{"compound": "Ru2PtAl3", "space_group": "Cmmm, no. 65", "method": "PBEsol", "remark": "without LO-TO splitting", "ω_max(Γ) [cm^-1]": 353}
{"compound": "Co2Pd7", "space_group": "P-31m, no. 162", "method": "EAM (force field)", "remark": "without LO-TO splitting", "ω_max(Γ) [cm^-1]": 224}
{"compound": "Ti3MnPd4", "space_group": "P4/mmm, no. 123", "method": "PET-OMat-S (machine-learned potential)", "remark": "without LO-TO splitting", "ω_max(Γ) [cm^-1]": 299}
{"compound": "Al6N5P", "space_group": "R3", "method": "PET-OMAD-S (machine-learned potential)", "remark": "without LO-TO splitting", "ω_max(Γ) [cm^-1]": 700}
{"compound": "V11Co", "space_group": "Immm, no. 71", "method": "PBEsol", "remark": "without LO-TO splitting", "ω_max(Γ) [cm^-1]": 306}
{"compound": "Cu2Sc2Se2TeS", "space_group": "P1, no. 1", "method": "PET-OMAD-S (machine-learned potential)", "remark": "without LO-TO splitting", "ω_max(Γ) [cm^-1]": 305}
{"compound": "TaCo2", "space_group": "Fd-3m, no. 227", "system": "lattice fixed to that of PuCo2", "method": "MACE-MPA-0 (machine-learned potential)", "remark": "without LO-TO splitting", "ω_max(Γ) [cm^-1]": 235}
{"compound": "Ta5Cr4Mo", "space_group": "P4/mmm, no. 123", "method": "PET-OMat-S (machine-learned potential)", "remark": "without LO-TO splitting", "ω_max(Γ) [cm^-1]": 272}
{"compound": "CsScS2", "space_group": "P6_3/mmc, no. 194", "method": "HSE06", "remark": "without LO-TO splitting", "ω_max(Γ) [cm^-1]": 369}
{"compound": "Cs2NaCoC6N6", "space_group": "Fm-3m, no. 225", "method": "PET-OMat-S (machine-learned potential)", "remark": "without LO-TO splitting", "ω_max(Γ) [cm^-1]": 2200}
{"compound": "HfAu2", "space_group": "I4/mmm, no. 139", "system": "6 GPa", "method": "SevenNet-l3i5 (machine-learned potential)", "remark": "without LO-TO splitting", "ω_max(Γ) [cm^-1]": 141}
{"compound": "Nb3MoAl2C2", "space_group": "P3m1, no. 156", "method": "HSE06", "remark": "without LO-TO splitting", "ω_max(Γ) [cm^-1]": 664}